Computed values

tetragonal LaMg6Ge2 [No. 123]
functional: DFT (r2SCAN)
remark: the crystal is unstable
energy given off on taking up solid Al: 0.32 eV per Al atom

cubic Zr3Al [No. 221]
functional: DFT (r2SCAN)
energy given off on taking up solid Al: 1.16 eV per Al atom
mass that the first step takes up as Al: 11.2 %

WAlGe [P3212]
functional: DFT (r2SCAN)
remark: the crystal is unstable
energy given off on taking up solid Al: 0.30 eV per Al atom

tetragonal PtTl2 [No. 140]
functional: DFT (r2SCAN)
remark: the crystal is unstable
energy given off on taking up solid Al: 2.46 eV per Al atom